Cs<sub>2</sub>HgCl<sub>4</sub> (caesium tetrachloromercurate) (P2<sub>1</sub>, No. 4), -1.6% isotropic strain within the (010) plane; PBEsol; maximum first-shell bond length around cesium 4.381 Å; out-of-plane strain normal to (010) 1.389 %
CsSrCl3 (Cm), +0.75% uniaxial strain along [100]; PBEsol (remark: doubtful); maximum first-shell bond length around cesium 4.347 Å
CsCu<sub>2</sub>Br<sub>3</sub> (Cmcm, No. 63), uniaxial [010] strain of +1%; r2SCAN; maximum first-shell bond length around cesium 3.845 Å; strain averaged over the two transverse directions -0.239 %
CsNaCd8Bi6 (Pmmm), +1.5% biaxial strain in the (001) plane; PBE; maximum first-shell bond length around cesium 4.982 Å; out-of-plane strain normal to (001) -2.381 %
Cs<sub>2</sub>Ni<sub>3</sub>P<sub>2</sub>I<sub>2</sub> (Fmm2, No. 42), +0.5% isotropic strain within the (100) plane; PBEsol; maximum first-shell bond length around cesium 3.927 Å; out-of-plane strain normal to (100) -0.349 %
Cs<sub>2</sub>HgS<sub>2</sub> (Pbam, No. 55), -1.2% isotropic strain within the (010) plane; PBEsol; maximum first-shell bond length around cesium 4.469 Å; out-of-plane strain normal to (010) 1.180 %
CsH<sub>2</sub>AsO<sub>4</sub> (caesium dihydrogen arsenate) (P2<sub>1</sub>/m, No. 11), uniaxial [100] strain of +1%; PBE; maximum first-shell bond length around cesium 3.759 Å; strain averaged over the two transverse directions -0.166 %
Cs<sub>4</sub>PbSnSe<sub>6</sub> (Cm, No. 8), +3% isotropic strain within the (001) plane; PBE; maximum first-shell bond length around cesium 4.594 Å; out-of-plane strain normal to (001) -1.877 %
CsO<sub>3</sub>Cl (Pnma, No. 62), +3.6% isotropic strain within the (001) plane; r2SCAN; maximum first-shell bond length around cesium 3.436 Å